Calculated properties

GaN, Zn_Ga-Zn_Ga pair, charge-state-specific ground-state geometry by DD-r²SCAN (remark: the pair may not be bound; not checked against measurements) => relaxation volume of the defect with charge -2, electron chemical potential at the VBM 4.5 Å3, relaxation volume at charge -2, Fermi level at the bottom of the conduction band -7.5 Å3, rate of change of the formation energy with equibiaxial tensile strain in (001), charge -2, Fermi level at the top of the valence band -38 meV/%, strain derivative of the defect formation energy for uniaxial stress along [100] (tensile strain positive), charge state -2, EF at the VBM, minimum over defect orientations -13 meV/%, maximum strain derivative of the defect formation energy over orientations, uniaxial tension along [100], charge state -2, Fermi level at the VBM -11 meV/%
Cl migration from CuCl* onto adsorbed Al(CH3CH(CH2)CH3)3, leaving Al(CH3CH(CH2)CH3)3Cl* and Cu*, at the Al/Cu-terminated η2-CuAl(001) surface with axes b < c < a by rev-vdW-DF2 (remark: this method missed its lab check; a pose with a barely broken bond is lower; only an estimate, as no saddle converged) => barrier height from the separately adsorbed reactants 1.66 eV
zinc blende Al0.75Sc0.25N with Ca on 4.17% of the cation sites and Si on 4.17% of the cation sites, stress-free, one quasi-random Al32Sc12Si2Ca2N48 cell by r²SCAN+rVV10 => effective coordination number (ECN) of Al 4.0, mean bond distance of Al to its bonded neighbours 1.911 Å, effective coordination number (ECN) of Sc 3.9, mean bond distance of Sc to its bonded neighbours 2.060 Å, effective coordination number (ECN) of Ca 4.0, mean bond distance of Ca to its bonded neighbours 2.225 Å
interstitial Mn inside the layer in free-standing monolayer 2H-MoSe2 by dielectric-dependent range-separated hybrid r²SCAN => preferred charge state when the Fermi level lies at the middle of the band gap 0.00 e, maximum stable charge state 1 e, lowest thermodynamically stable charge state -1 e
tetragonal O4SiZr in I41/amd, V_O-N_O pair, charge 0, spin 1/2, about Cs symmetry, nucleus: Si with 4 O at 1.63 to 1.65 Å, 5.54 Å from the atom with the most spin by DD-PBE0 on HSE06 geometries (remark: this charge is never the stable one; the isotropic part lacks core polarization) => ²⁹Si isotropic hf coupling (Axx + Ayy + Azz)/3 -11.2 MHz, A_dip(²⁹Si) (A∥ = A_iso + 2A_dip) -0.48 MHz
non-crystalline In-Ga oxide of metal composition In:Ga = 1:2, O atom (bonded to 3 Ga at 1.86 to 1.92 Å), quenched sample no. 6, free of defects by r²SCAN (remark: such values missed their lab check; a learned potential made the glass) => ¹⁷O quadrupolar coupling constant C_Q 6.30 MHz, EFG tensor asymmetry 0.29
cubic Pt in Fm-3m, substitutional Ir (Pt site) at the 1/2⟨110⟩ dislocation of 60° character, slip vector 1/2⟨110⟩ on (111), line sense along ⟨110⟩, one defect per 8.3 Å of dislocation length by r²SCAN on PBEsol geometries (remark: this method missed its lab check in other metals; only the best place tried, as it's hardly bound or is repelled) => dislocation binding energy Eb (Eb > 0 means attraction) 0.02 eV
amorphous InGaZnO4 with 6.9 OH per nm², surface O atom (bonded to H and In, and to Al of the adsorbate; 0.7 Å above the adsorbate-free surface's top heavy atom) beside the adsorbed product of the step O-H* + O-AlCl2* → (O)2AlCl* + HCl (earlier: AlCl3 monomer binds at O-H and loses Cl as HCl), coverage 0.86 per nm² by r²SCAN on r²SCAN+rVV10 geometries (remark: one small patch, and a learned potential made the glass; the surface is metastable, as it has a lower form; the product may have lower forms) => Bader effective charge of oxygen in the ground state -1.42 e, Q_Bader of O (final state, incl. core-hole charge) -0.99 e
TiN in Fm-3m, Nb on Ti's site, rich limits set by the pure elements or spontaneous vacancies, ignoring other compounds by optB86b-vdW on r²SCAN geometries (remark: not checked against measurements) => heat of solution of bulk niobium at the Ti-rich limit 0.61 eV, heat of solution of bulk niobium at the N-rich limit -1.91 eV
transition state in the aqueous cleavage of the Ge-H bond of GeH2(GeH3)-H (a cluster model of germanium) by water (helped by H3PO4), 3 further explicit waters, etchant at 1 mol/L, direct path with no adduct; at this point: Ge-O forms, Ge-H breaks and 2 H transfers by ωB97M-V/SMD//B3LYP-D4 => WBI(Ge–H_leaving) 0.41, IAO partial charge of the central Ge 0.49 e, q_IAO(leaving H) -0.15 e, Ge-O WBO (bond being formed) 0.25
reaction AlH3Cl* + NiCl* → AlH2Cl* + NiHCl* on the Al-terminated Ni2Al3(10-11) surface by harmonic transition-state theory on optB88-vdW//rev-vdW-DF2 (remark: the same calculation in rev-vdW-DF2 missed its lab check on barriers) => log10 of the forward rate constant in s⁻¹ at 200 °C, per site at unit coverages 7.3, log10 of the forward rate constant in s⁻¹ at 300 °C, per site at unit coverages 8.3, log10 of the forward rate constant in s⁻¹ at 400 °C, per site at unit coverages 9.0, base-10 logarithm of the per-site reverse rate constant in s⁻¹ at 300 °C and unit coverages 6.9
reaction Al(C2H5)2(MeCp)* → Al(C2H5)2* + (MeCp)* on Al-terminated D023-ZrAl3(110) by r²SCAN+rVV10//rev-vdW-DF2 (remark: the same calculation in rev-vdW-DF2 missed its lab check; a reactant or product has no intact minimum) => activation energy (Ea) relative to the adsorbed reactant state 0.29 eV, transition-state energy referenced to the vapour-phase reactant -0.93 eV